First-principles data

Q: What does PW6B95-D3(BJ)//ωB97X-D3(BJ) give for the product complex (PC) for AlF3 + HBr → AlBrF2 + HF (protolysis, gas phase) (singlet) (remark: not checked against measurements)?
A: The H_rel (298 K, separated reactants as zero) is -36.0 kJ/mol.